Computed values

aluminum nitride, Al-site Pd (PdAl), charge -2, spin 1/2, about Cs symmetry, nucleus: N with 4 Al at 1.89 to 1.91 Å, 3.15 Å from the atom with the most spin / r²SCAN on HSE06 geometries (remark: in a test radical the isotropic part was over 25% off the all-electron value) / isotropic ¹⁴N hfcc 9.35 MHz / ¹⁴N anisotropic hyperfine constant b (A∥ = a + 2b) 1.32 MHz
h-boron nitride (P6₃/mmc), defect pair of B-site Si and B-site Al (SiB–AlB), at the measured lattice, charge 0, spin 1/2, about C1 symmetry, nucleus: N with 1 B at 1.41 Å, 1 Si at 1.68 Å and 1 Al at 1.75 Å, 1.68 Å from the atom with the most spin / HSE06 hybrid DFT / isotropic ¹⁴N hfcc 14.1 MHz / ¹⁴N anisotropic hyperfine constant b (A∥ = a + 2b) 5.12 MHz / ¹⁴N nuclear quadrupole coupling constant -2.06 MHz / nuclear quadrupole coupling asymmetry η 0.46 / site spin magnetisation (Voronoi-cell integration) 0.092 electrons / spin-up minus spin-down s occupation in the atom's PAW sphere 0.006 electrons